First-principles data

amorphous InGaZnO4 of low density (4.75 g/cm³), O vacancy (charge +1; the missing O was bonded to 3 In; nearest metals In at 2.0 Å, In at 2.2 Å, In at 2.3 Å, Ga at 3.3 Å and Ga at 3.7 Å) by HSE06 on r2SCAN geometries (remark: not checked against measurements; a learned potential made the glass; this form is never the stable one in HSE06) → root-mean-square width of the entire electron spin resonance spectrum arising from indium, gallium and hydrogen hyperfine interactions 300.6 mT, rms width of the whole ESR spectrum from In, Ga and H hyperfine coupling with the dominant nucleus omitted 57.9 mT, fractional spin participation ratio in a supercell of approximately 170 atoms 0.045